PrCoO₃ (praseodymium cobalt oxide) [R3̄c]; r²SCAN+U; formation energy from the elements -2.48 eV per atom
Ni₃Pd₆Te [C2/m], double counting: fixed, bands: r2scan, kelvin: 600; r²SCAN+DMFT at 600 K with a fixed double counting, paramagnetic; paramagnetic DMFT band gap 0.0 eV; largest PM-state long-lived site magnetic moment along one axis calculated with DMFT 0.58 μ_B; max. local √⟨m_z²⟩ (DMFT) 1.06 μ_B
Mn₅Ge [Cmmm]; PBEsol+DMFT at 600 K with a fixed double counting, paramagnetic; paramagnetic DMFT band gap 0.0 eV; max. local √⟨m_z²⟩ (DMFT) 3.40 μ_B; largest PM-state long-lived site magnetic moment along one axis calculated with DMFT 3.14 μ_B
FeIr2B [P63/mmc]; r²SCAN; V/N 12.1 Å³ per atom
Cs₂Pt (caesium platinide) [P3̄m1], (101̄3) surface; r²SCAN (remark: perhaps lowered by a distortion); γ_surf 0.06 J m⁻²
Ge₃WN₄ [P1̄]; r²SCAN; theoretical energy gap 0.07 eV
MgMnFeS₃ [P4/nmm]; r²SCAN+rVV10; density ρ 3.68 g/cm3; formation energy ΔEcp relative to the most competing phases 49 meV per atom; cohesive energy per atom 4.30 eV per atom; DOS(EF) 0.18 per eV per atom
MgNi7Co2O8(BO3)2 [P2/m]; HSE06 (remark: the magnetic order is undecided); max. atomic moment 2.96 μ_B; μ0M 0.10 T; energy of the lowest non-ferromagnetic order relative to the ferromagnetic state -53 meV per magnetic atom